Simulation summary

Calculations on Ni_{As} in luzonite (Cu3AsS4) (1 in 5) with DFT-LDA yield an electronic DOS in a window of about ±0.4 eV centered on the Fermi energy of 0.369 states/eV per atom.

Calculations on a (10-10)-oriented surface of GaF3 (R-3c) (7.2 Å film) with HISS yield a calculated E_g of 7.8 eV. In the lab, bulk GaF3 (R-3c) shows a band gap of 9.8 eV.

Calculations on S_{Se} in CsHg2InSe4 (I222) (1 in 16) with DD-r²SCANH yield a calculated max. energy gap near E_F of 3.143 eV and a calculated highest occupied to lowest unoccupied eigenvalue gap of 3.143 eV.

Calculations on Va_{Pt}^0 in CaPtP (P-3m1) (54-atom cell) with r2SCAN meta-GGA (remark: doubtful) yield an electronic DOS in a window of about ±0.4 eV centered on the Fermi energy of 0.477 states/eV per atom.

With HSE06 hybrid DFT, we obtain for Va_{S}^0 in a sheet of RuS (36-atom cell) an electronic DOS in a window of about ±0.4 eV centered on the Fermi energy of 0.298 states/eV per atom.

With DFT (PBEsol), we obtain for In2Ga4P5As (P3m1) a Voigt–Reuss–Hill shear modulus of 42.31 GPa, an aggregate Young's modulus Y (VRH) of 106.7 GPa, an elastic stiffness c11 of 136.4 GPa and an elastic stiffness c12 of 45.31 GPa.

Calculations on a (100)-oriented surface of MnFe2Ni3 (P4/nmm) (3.5 Å film) with DFT (PBEsol) yield a magnetization M of 2.0 μ_B/atom.

Calculations on the (110) surface of Zr4CrZn3 (P4/mmm) (9.3 Å film) with HSE06 hybrid DFT yield an electronic DOS in a window of about ±0.2 eV centered on the Fermi energy of 0.426 states/eV per atom, a degree of spin polarisation around E_F of -24.08 % and a highest spin magnetic moment among all atomic sites of 3.490 μ_B.

Calculations on a (11-20)-oriented surface of Rb2K2CdP2 (R-3m) (5.8 Å film) with HSE06 hybrid DFT yield an electron affinity (EA) of 1.3 eV.

Calculations on ordered LaTe0.75S0.25 (R-3m) with DFT (PBEsol) yield an elastic stiffness c33 of 86.43 GPa, an elastic stiffness c44 of 55.92 GPa, a Poisson's ratio ν_H in the Hill approximation of 0.311, a polycrystalline longitudinal elastic wave velocity v_l of 3.985 km s⁻¹, an isotropic aggregate V_S of 2.086 km s⁻¹ and a θ_D from elastic constants of 222.5 K.

Calculations on the (100) surface of GdCu2Ge2 (I4/mmm) (4.0 Å film) with HSE06 hybrid DFT yield a calculated E_g of 0.0 eV.

Calculations on Va_{O}^0 (site 4 of 5) in H2InPO5 (P-1) (36-atom cell) with HSE06 hybrid DFT yield an avg. 1NN radial relaxation around the defect (+ outward, − inward) of -0.607 angstrom and a max. displacement of host atoms of 0.672 angstrom.

With WC, we obtain for a (010)-oriented surface of RhBi2 (P21/c) (10.2 Å film) an electron work function of 4.3 eV.

With r²SCAN+D3(BJ)-ATM, we obtain for the (100) surface of AgSn5Sb4 (I4/mmm) (12.0 Å film) an electronic DOS in a window of about ±0.2 eV centered on the Fermi energy of 0.376 states/eV per atom.

Calculations on CaNi4Si2 (P42/mnm) with MACE-MPA-0 (machine-learned potential) (remark: without LO-TO splitting) yield a highest phonon wavenumber at q = 0 (without LO–TO splitting) of 333 1/cm.

Calculations on Si_{Ga} in V2GaC MAX phase (1 in 8) with DFT (PBEsol) yield a substitution energy of -0.1 eV.

Calculations on PtCo2NiGe4 (Pm) with PET-OMat-S (machine-learned potential) yield a ΔE_f of -0.3 eV/atom.

Calculations on a (110)-oriented surface of CoNi2Cu2Al5 (P4mm) (8.2 Å film) with HSE06 hybrid DFT (remark: doubtful) yield a degree of spin polarisation around E_F of 9.59 %.

With r2SCAN meta-GGA, we obtain for W_{Ta} in Ba3Ta2O8 (R-3m) (1 in 4) a lattice parameter a of 6.056 angstrom, a unit-cell edge length c of 21.38 angstrom, an average of the 4 shortest interatomic distances from the doping site of 1.840 angstrom and a ΔV/V (per-atom volumes) of -0.387 %.

With OFR2, we obtain for Kr_{i}^0 in Y2PtPd5 (Pbam) (32-atom cell) an electronic DOS in a window of about ±0.4 eV centered on the Fermi energy of 0.406 states/eV per atom.

Calculations on Zr_{i}^0 in Sc3Zr3MnAs2 (P31m) (27-atom cell) with DFT (PBEsol) yield a max. displacement of host atoms of 1.435 angstrom.

Calculations on a neutral Mg-on-Ni antisite in Mg2Ni3B (R-3m) (24-atom cell) with r2SCAN meta-GGA yield an electronic DOS in a window of about ±0.4 eV centered on the Fermi energy of 0.419 states/eV per atom.

Calculations on Co_{Ru} in Zr2RuPd (P4/mmm) (1 in 8) with r2SCAN meta-GGA yield a lattice parameter a of 3.253 angstrom, a unit-cell edge length c of 6.777 angstrom, an average of the 8 shortest interatomic distances from the doping site of 2.826 angstrom and a ΔV/V (per-atom volumes) of -0.073 %.

Calculations on Hf_{Bi} (site 2 of 3) in Bi3SbSe3Te3 (Cm) (1 in 9) with r²SCAN+D3(BJ) yield a calculated max. energy gap near E_F of 0.515 eV and a calculated highest occupied to lowest unoccupied eigenvalue gap of 0.000 eV.

Calculations on a (10-10)-oriented surface of La3Rh2In3 (P-62m) (6.6 Å film) with DFT (PBEsol) yield an electron work function of 3.1 eV.

Calculations on Hf3N4 (C2/m) with TM (remark: doubtful: it includes the strain energy of another functional's geometry) yield a ΔE_f of -1.7 eV/atom.

Calculations on a (110)-oriented surface of VRh2Ga (P4/mmm) (5.9 Å film) with r2SCAN meta-GGA yield an electronic DOS in a window of about ±0.2 eV centered on the Fermi energy of 0.810 states/eV per atom.

With DFT (PBEsol), we obtain for a (100)-oriented surface of Np2Rh2In (P4/mbm) (7.5 Å film) a calculated E_g of 0.0 eV.

With HISS, we obtain for Hf2NiAsP (P63/mmc) an electronic DOS in a window of about ±0.4 eV centered on the Fermi energy of 0.164 states/eV per atom.

Calculations on a (010)-oriented surface of Sc2SbBi (Pbcm) (10.8 Å film) with DFT-LDA (remark: doubtful: it includes the strain energy of another functional's geometry) yield a surface energy per unit area of 1.0 J/m².

With r2SCAN meta-GGA, we obtain for Co2IrNi3GeSi5 (Pmm2) a calculated E_g of 0.0 eV.

Calculations on VO2 (C2/m) with HSE06 hybrid DFT yield a highest spin magnetic moment among all atomic sites of 0.909 μ_B.